Computed values

According to HSE06 on r2SCAN geometries, Si₃Ge (P-4m2) with a substitutional V concentration of 7.5×10²⁰/cm³ (6.25% of Ge lattice sites) (ordered alloy, periodically repeated neutral dopants, lattice constants fixed at the undoped r2SCAN values, no SOC) (remark: not checked against measurements) has a band center of the lowest minority-spin V d-derived CB state above the valence-band maximum of 1.28 eV, an onset of the lowest minority-spin V d-derived states in the conduction band above the VBM of 1.19 eV, an E_top(lowest minority-spin V d, CB) − E_VBM of 1.32 eV, a lowest minority-spin CB V d level occupation of 0.0 % and a fraction on V of the lowest V d level in the minority-spin conduction band of 39 %.